Simulation summary

YSc2PtGa3Ge2 (010) (space group #38), d_slab = 17.8 Å; MS-B86bl; electronic density of states near the Fermi level (within about 0.2 eV) 0.343 states/eV per atom
ZrNiGe (010) (space group #62), d_slab = 3.9 Å; r2SCAN meta-GGA; electronic density of states near the Fermi level (within about 0.2 eV) 0.517 states/eV per atom
Sn2HgBi2 (100) (space group #127), d_slab = 12.9 Å; HSE06 hybrid DFT; electronic density of states near the Fermi level (within about 0.2 eV) 0.237 states/eV per atom
HfMn6Sn6 (10-11) (space group #191), d_slab = 12.2 Å; AM05; electronic density of states near the Fermi level (within about 0.2 eV) 0.575 states/eV per atom; spin polarization around the Fermi energy 0.30 %; largest local spin magnetic moment μ_spin 2.944 μ_B